* ordered TiAuAl0.5In0.5 (space group Amm2, #38): SG4 energy of mixing from TiAuAl and TiAuIn in the P63/mmc structure 23.33 meV/atom